Calculations on CuTlS in P4/nmm, tetragonal with rVV10 yield a volume per atom of 21.6 Å^3/atom.

With DFT-LDA, we obtain for Pd$_{7}$Fe$_{5}$(100) in C2/m, monoclinic (film thickness 6.6 Å) a vacuum work function of 4.61 eV.

Calculations on a $\mathrm{In_{Au}}$ center in Au$_{4}$Yb in C2/m, monoclinic (substituted fraction x = 1/24) with DFT (r2SCAN) yield a lattice parameter a of 9.427 angstrom, a lattice parameter b of 4.290 angstrom, a c of 6.662 angstrom, a mean dopant-site bond length (CN = 12) of 3.028 angstrom and a relative change in volume per atom of 0.697 %.

Calculations on lanarkite (Pb$_{2}$SO$_{5}$) with AK13 yield an electron band mass of 0.71 m_0.

With PET-OMat-S (machine-learned potential), we obtain for a $\mathrm{Bi_{Ti}}$ center in SnTi$_{2}$S$_{6}$ in P$\bar{3}$1m, trigonal (substituted fraction x = 1/6) (remark: doubtful: it includes the strain energy of another functional's geometry) a substitution energy E$_{sub}$ of 3.63 eV.

With DFT (r2SCAN), we obtain for β-MoB(100) in Cmcm, orthorhombic (film thickness 7.8 Å) a density of states N(E) averaged over approximately E$_{F}$ ± 0.2 eV of 0.591 states/eV per atom.

With hybrid DFT (HSE06), we obtain for Zr3Rh2PdAl3 in P-62m a density of states N(E) averaged over approximately E$_{F}$ ± 0.2 eV of 0.363 states/eV per atom.

With rVV10, we obtain for a neutral Cl vacancy (3-fold site) in NaAgCl6 in P-1 (32-atom cell) a net spin magnetic moment per cell of 1 μ_B and a maximum spin magnetic moment on a single atom of 0.300 μ_B.

With r2SCAN+D3(BJ), we obtain for Lu substituting for Ti in cubic TiS2 in Fd-3m (1 in 16) a calculated energy gap between occupied and unoccupied states of 0.000 eV.

Calculations on the (001) surface of V2MnPd6 in C2/m (7.7 Å film) with LDA (VWN) (remark: doubtful) yield a density of states N(E) averaged over approximately E$_{F}$ ± 0.2 eV of 1.141 states/eV per atom, a DOS spin polarization near E$_{F}$ of -14.17 % and a maximum spin magnetic moment on a single atom of 3.712 μ_B.

Calculations on Se substituting for O (site 5 of 8) in ScAlNb2O8 in Cm (1 in 32) with DFT (PBEsol) yield a calculated width of the largest electronic gap close to E$_{F}$ of 1.548 eV and a calculated energy gap between occupied and unoccupied states of 1.548 eV.

With r2SCAN-L, we obtain for a $\mathrm{V_{Ga}}^{0}$ center (next to 3 N and 1 P) in Al$_{3}$Ga$_{2}$N$_{2}$P$_{3}$ in P1, triclinic (30-atom cell, chemical potentials of the pure elements) (remark: doubtful: it includes the strain energy of another functional's geometry) a ΔE$_{f}$ of 4.13 eV.

Calculations on a 2D slab of VMoSe$_{4}$ in Pm, monoclinic (1 monolayer) with r2SCAN+D3(BJ) yield an enthalpy of formation of -0.65 eV/atom.

Calculations on ZnHfMg(100) in P4/nmm, tetragonal (film thickness 9.6 Å) with DFT (r2SCAN) yield an average nearest-neighbor distance ⟨d$_{NN}$⟩ of 2.804 angstrom, an extent of the slab's atomic coordinates along the surface normal of 8.394 angstrom and a shortest interatomic distance d$_{min}$ of 2.725 angstrom.

With DFT (PBEsol), we obtain for the (110) surface of ScNi in Pm-3m (8.8 Å film) a density of states N(E) averaged over approximately E$_{F}$ ± 0.2 eV of 0.640 states/eV per atom.

Calculations on a $\mathrm{As_{S}}$ center in InKS in Cmcm, orthorhombic (substituted fraction x = 1/12) with DFT (r2SCAN) (remark: doubtful) yield a substitution energy E$_{sub}$ of 2.04 eV.